First-principles data

* Pb2GeSn in R3m, #160: PBEsol mass density 7.321 g cm⁻³, average nearest-neighbor distance 2.775 Å, cell length a 4.542 Å, unit-cell parameter c 23.07 Å, average Pb-site bond length (4 nearest neighbors) 2.890 Å
* TaWTe4 in P-6m2, #187: LDA ΔE_f -0.14 eV per atom
* Ni4TiSiO8 in F-43m, #216, constrained to the Ni4TiGeO8 lattice: mBJ largest atomic spin magnetic moment 1.772 μ_B
* potassium bromide (KBr) in Fm-3m, #225, constrained to the KCl lattice: LDA theoretical direct band gap 5.069 eV; vs measured: unstrained KBr (rock salt, Fm-3m): band gap = 7.4 eV (mostly low-temperature values)
* γ′-Ni3Al in Pm-3m, at 8 GPa: LDA (remark: doubtful: the smearing may have much effect on the result) magnetic moment per atom 0.00 μB per atom; vs measured: Ni3Al (L12, Pm-3m) at ambient pressure: saturation moment per atom = 0.0575 μB
* Ir3ZnN in Pm-3m, #221: MS2 (remark: doubtful: it includes the strain energy of another functional's geometry) ΔE_f 0.64 eV per atom
* Ca3ZnCu2O6 in P2/m, #10: LDA ΔE_f -2.26 eV per atom
* Al2Ga2SiO8 in C2/m, #12: MACE-MPA-0 (machine-learned potential) (remark: without LO-TO splitting) maximum zone-center phonon frequency (no LO-TO splitting) 829 cm-1
* WSSe in P-3m1, #164, P-3m1 chemical order, 14% hetero-pairs: PBE+D3(BJ) total energy with respect to the P-6m2-ordered phase -2.325 meV per atom
* Ga3AlAsSb3 in P3m1, #156, biaxially strained by -1% in the (10-10) plane: PBE volume per atom 28.1 Å^3/atom
* ZrWSi2 in Pmmm, #47: r2SCAN cell length a 3.536 Å, lattice parameter b 3.895 Å, unit-cell parameter c 4.653 Å, mass density 8.583 g cm⁻³, average nearest-neighbor distance 2.630 Å, shortest Si–neighbor distance in the first coordination shell 2.630 Å
* TiWAl4 in F222: PBE volume per atom 16.0 Å^3/atom
* In5AlAs6 in P3m1, #156: PET-MAD-S 1.6 (machine-learned potential) volume per atom 27.5 Å^3/atom
* wurtzite magnesium telluride, biaxially strained by -0.75% in the (0001) plane: PBE perpendicular strain ε_⊥ along the (0001) normal 0.632 %
* Sn2GePb5 in Pmm2, #25, (001)-plane biaxial strain: +3%, cell clamped out of plane: PBEsol theoretical band gap 0.00 eV
* hexagonal yttrium orthoferrite in P6_3/mmc, #194, ferromagnetic: HSEsol magnetic moment per atom 1.00 μB per atom